Computed values

Within EAM (force field), orthorhombic intermetallic Pd11PtAl4 (No. 38) (remark: doubtful) is found to have a bulk modulus K of 148 GPa.

A Cu atom occupying a Si lattice site in gamma-nickel orthosilicate (1 in 4) was studied in r²SCAN (remark: doubtful), where its ΔE_sub equals 7.40 eV.

Within r²SCAN0, Na3InP2O8 (C2/m) is found to have a calculated largest energy gap near the Fermi level of 6.747 eV and a calculated energy of the lowest unoccupied state relative to the highest occupied state of 6.747 eV.

Bi2In2GaSbSe9 (Cm) was studied in r²SCAN+D3(BJ), where its formation energy from the elements equals -0.50 eV/atom.